CdZn5S3Te3 in P3m1, no. 156 by PET-OMAD-S (machine-learned potential) → GH 22.30 GPa, Young's modulus (Voigt–Reuss–Hill average) 58.95 GPa, elastic constant C11 83.74 GPa, elastic constant C12 40.58 GPa, elastic constant C13 33.84 GPa, elastic constant C33 115.0 GPa